Simulation summary

Task: estimate the optB88-vdW result for a (100)-oriented ScHfIr₂ surface in No. 139 (6.6-Å-thick slab).
Answer: work function 4.58 eV

Q: What does TASK give for ZrNbRu₂ in No. 225?
A: The theoretical E_gap is 0.00 eV.

Task: estimate the r2SCAN result for ordered PbSi₀.₅Ge₃.₅ in No. 44.
Answer: mean separation ⟨d⟩ between germanium and its 4 closest neighbors 2.542 Å

Task: estimate the PBEsol result for ordered GaP₀.₄Sb₀.₆ in No. 44.
Answer: lowest optical-branch frequency at the BZ center (negative for an imaginary mode) 48.58 cm-1